First-principles data

formula & symmetry & theory & optical dielectric constant (real part, 633 nm) & absorptive part ε_2 of the complex permittivity for 633 nm light \\
\hline
AuPb2 & I4/mcm & r2SCAN meta-GGA & -8.8 & 30 \\
TaPt2Cu & Pmmn & r2SCAN meta-GGA & 9.3 & 25 \\
NiPt2 & Cmcm & r2SCAN meta-GGA & -20 & 27 \\
CaYRh4Ge4 & P4/mmm & r2SCAN meta-GGA & -1.2 & 17 \\
LaLuNi2Si4 & Amm2 & r2SCAN meta-GGA & 2.7 & 18 \\
Mg2PdIn2 & I41/amd & r2SCAN meta-GGA & -19 & 16 \\
Ti2BC & Cmcm & r2SCAN meta-GGA & 6.7 & 22 \\
PdCu2AgAu & C2/m & r2SCAN meta-GGA & -8.8 & 13 \\
NiCu6Ga & I4/mmm & r2SCAN meta-GGA & -13 & 14 \\
Sc5SiO5 & C2/m & r2SCAN meta-GGA & 6.0 & 3.7 \\
Sr2Pd6GaAs & R-3m & r2SCAN meta-GGA & 1.2 & 16 \\
CaGa5 & I4/mmm & r2SCAN meta-GGA & 0.05 & 29 \\